| Crystal | Symmetry | Functional | Conductivity mass with 10²¹ holes per cm³ at 600 K [mₑ] | Seebeck coefficient with 10²¹ holes per cm³ at 600 K from the bands alone [μV/K] | Ratio of the best axis's peak power factor with electrons at 600 K to the worst axis's at that doping | Ratio of the best axis's peak power factor with holes at 600 K to the worst axis's at that doping | Complexity factor with 10²¹ electrons per cm³ at 600 K | Complexity factor with 10²¹ holes per cm³ at 600 K |
|---|---|---|---|---|---|---|---|---|
| marcasite-type RuTe2 | Pnnm | Boltzmann transport at a constant relaxation time (r²SCAN's bands fitted to HSE06's, with spin-orbit coupling) | 0.80 | 53 | 1.5 | 1.6 | 7.6 | 1.2 |
| IOCl | R-3 | Boltzmann transport at a constant relaxation time (r²SCAN's bands fitted to HSE06's, with spin-orbit coupling) | 5.10 | 142 | 1.1 | 4.8 | 0.6 | 0.4 |
| realgar (arsenic monosulfide) | P21/c, #14 | Boltzmann transport at a constant relaxation time (r²SCAN's bands fitted to HSE06's, with spin-orbit coupling) | 2.72 | 103 | 1.8 | 4.5 | 0.7 | 0.6 |
| Ge2Te3 | P-31m, #162 | Boltzmann transport at a constant relaxation time (r²SCAN's bands fitted to HSE06's, with spin-orbit coupling) | 0.94 | 97 | 1.3 | 1.7 | 2.8 | 2.5 |